formula & symmetry & system & theory & remark & result \\
\hline
reaction CH3C* → CH3* + C* on Al/Cu-terminated η2-CuAl(001) (axes b < c < a) & - & - & optB88-vdW//rev-vdW-DF2 & the same calculation in rev-vdW-DF2 missed its lab check & activation barrier from the adsorbed reactant 1.79 eV \\
Al₃Zr & I4/mmm & N–vacancy complex (Nᵢ–V_Al), vacancy on the 4d Al site, in a hole beside the vacant site, D023 structure & LAK + defect scattering theory & not checked against measurements & residual resistivity in the dilute limit (averaged over directions) 38.0 μΩ cm per at.% \\
monoclinic ZrO2 & P21/c & N on O's site next to N on O's site, charge +3, spin 1/2, on the O site with 3 Zr at a mean 2.09 Å and the O site with 3 Zr at a mean 2.09 Å, about C1 symmetry, nucleus: N with 1 N at 1.18 Å and 3 Zr at 2.36 to 2.86 Å, part of the defect and with the most spin, mean of 2 alike & r2SCAN on HSE06 geometries & in a test radical the isotropic part was over 25% off the all-electron value & isotropic ¹⁴N hyperfine coupling a 13.8 MHz; axial ¹⁴N hyperfine coupling b (A∥ = a + 2b) 20.9 MHz \\
amorphous In-Ga-Zn-O (In:Ga:Zn = 2:1:2) & - & In atom (bonded to 5 O at 2.05 to 2.36 Å), defect-free, quenched sample 5 & r2SCAN with semicore states & such values missed their lab check, which had only other elements; a learned potential made the glass & quadrupole coupling C_Q of ¹¹⁵In 213 MHz \\